Simulation summary

ZrPdIn5 (P4/mmm), Cu substituting for Pd (Cu_Pd), 1 in 4 by r²SCAN → ΔE_sub 1.55 eV
Sr4GaSi3 (Pmm2), Al substituting for Si (site 1 of 3), 1 in 12 by r²SCAN → ΔE_sub 0.44 eV
Au2GaSn2 (Cmc21), Cd substituting for Ga (Cd_Ga), 1 in 6 by MACE-MPA-0 (machine-learned potential) → ΔE_sub 0.26 eV
Nb2Si3C5 (P3m1), Ge substituting for C (Ge_C) (site 3 of 5), 1 in 20 by LDA (remark: doubtful: it includes the strain energy of another functional's geometry) → ΔE_sub 2.48 eV
La2GaAl5 (Amm2), Pb substituting for Ga, 1 in 4 by HSE (remark: doubtful) → ΔE_sub 0.64 eV
La2GaTe (Cmcm), Cd substituting for Ga (Cd_Ga), 1 in 8 by GGA-PBEsol → ΔE_sub 0.80 eV
LaPt2SnP (Cmme), C substituting for P, 1 in 6 by GGA-PBEsol → ΔE_sub 3.56 eV
2H-TaS2, Pb substituting for Ta (Pb_Ta), 1 in 8 by PET-OMAD-S (machine-learned potential) (remark: doubtful: it includes the strain energy of another functional's geometry) → ΔE_sub 5.12 eV
Mg3La4 (Cmmm), Cd substituting for Mg (Cd_Mg), 1 in 12 by HSE → ΔE_sub -0.50 eV
Cu2HgSnTe4 (I-42m), S substituting for Te, 1 in 16 by GGA-PBEsol → ΔE_sub -0.24 eV
HfZr4NbN6 (P3m1), P substituting for N (P_N) (site 6 of 6), 1 in 18 by GGA-PBEsol → ΔE_sub 2.72 eV
Be2SnSiP4 (I-4), In substituting for Si (In_Si), 1 in 5 by GGA-PBEsol → ΔE_sub 1.17 eV
antifluorite Mg2C, W substituting for Mg (W_Mg), 1 in 32 by MACE-MPA-0 (machine-learned potential) → ΔE_sub -0.38 eV
CaTi2O4-type MgAl2O4, Au substituting for Al (Au_Al), 1 in 12 by HSE → ΔE_sub 10.78 eV
Sc4BiAs2 (P21/m), Pb substituting for Bi (Pb_Bi), 1 in 4 by optB88-vdW (remark: doubtful: it includes the strain energy of another functional's geometry) → ΔE_sub 0.60 eV
monoclinic In2Ge2O7, Ag substituting for In (Ag_In), 1 in 6 by HSE (remark: doubtful: it includes the strain energy of another functional's geometry) → ΔE_sub 6.23 eV
WN (P63mc), In substituting for W (In_W) (site 2 of 2), 1 in 16 by GGA-PBEsol → ΔE_sub 3.46 eV
Al4As3Sb (Cm), In substituting for Al (In_Al) (site 3 of 6), 1 in 24 by MACE-MPA-0+D3(BJ) (machine-learned potential) → ΔE_sub 0.36 eV
ScZrBi (I4/mmm), Nb substituting for Zr (Nb_Zr), 1 in 10 by optB88-vdW (remark: doubtful: it includes the strain energy of another functional's geometry) → ΔE_sub 0.57 eV
TiTaRu2 (Cmmm), Ni substituting for Ru (Ni_Ru) (site 1 of 2), 1 in 12 by SevenNet-0 (machine-learned potential) → ΔE_sub 0.91 eV
FeAs4 (C2/m), S substituting for As (S_As) (next to 3 As and 1 Fe), 1 in 24 by r2SCAN+rVV10 (remark: doubtful: the reference from which the result counts may be unsound) → ΔE_sub 0.58 eV
Hf2Nb2VC5 (R3m), Ti substituting for vanadium (Ti_V), 1 in 4 by PET-OMat-S (machine-learned potential) → ΔE_sub -1.05 eV
WFeCo2 (P4/mmm), Ti substituting for W (Ti_W), 1 in 8 by HSE → ΔE_sub -1.45 eV
CrAlF6 (P-31c), Hg substituting for Al (Hg_Al), 1 in 6 by r²SCAN (remark: doubtful) → ΔE_sub 10.61 eV